PET-OMat-S (machine-learned potential) predicts that rhombohedral Ga3AlN3P (space group R3m, no. 160) has a volume per atom of 13.6 Å^3/atom. MACE-MPA-0 (machine-learned potential) gives tetragonal LaYGeMoO8 (space group I-4, no. 82) a max. Γ phonon freq. (computed cell) of 850.6 cm⁻¹. r2SCAN meta-GGA predicts that monoclinic Lu2NSeF (space group C2/m, no. 12) has an ε(0) of 16.8. HSE06 hybrid DFT predicts that triclinic Ag2GaBSeS3 (space group P1, no. 1) has a formation energy per atom of -0.45 eV per atom.